DFT results

When AlIn₃Ga₄Sb₈ [Cm] is calculated with DFT-r2SCAN (remark: doubtful: it includes the strain energy of another functional's geometry), the energy of mixing from InGaSb2 and AlGaSb2 in the Cm structure is 4.382 meV/atom.